Calculated properties

3C-SiC [F-43m], +2.25% shear strain between [110] and [001] by GFN1-xTB (tight binding) => E_strain 3.149 meV/atom, σ_shear 3.985 GPa